First-principles data

| Formula | Space group | Method | Theoretical band gap [eV] |
|---|---|---|---|
| orthorhombic Sc2TaN3 | Pnma, #62 | HSE | 0.0 |